First-principles data

Formula  Symmetry  Theory  Result  experimental value
Sn₂SiS₄  Cm  hybrid DFT (HSE06)  calculated smallest direct gap 2.27 eV; calculated energy gap including spin-orbit interaction 1.40 eV; calculated minimum vertical band gap in the presence of SOC 2.26 eV  Sn2SiS4 (monoclinic, P21/c): band gap 2.0 eV
Mg₂PtZn  I4̄m2  DFT (r2SCAN)  Pt 5d partial density of states at the Fermi level per eV per Pt atom 0.13; Zn 3d partial density of states at the Fermi level per eV per Zn atom 0.004  -